{"formula": "W(110)/w-Al0.75Y0.25N(0001)/W(110) capacitor in short circuit", "case": "8 cation planes thick, ordered alloy with zigzag chains of the rarer cation, bcc W strained to fit the film, single domain, at the interface that the polarization points toward", "xc": "r²SCAN+rVV10", "remark": "not checked against measurements; the electrode is strained by up to 5.4%; an interface reacted; the film reconstructed here", "areal density of contacts from the film's Y to the electrode's W [per nm²]": 13.4, "shortest length of contacts from the film's Y to the electrode's W [Å]": 2.90, "mean length of contacts from the film's Y to the electrode's W [Å]": 3.50}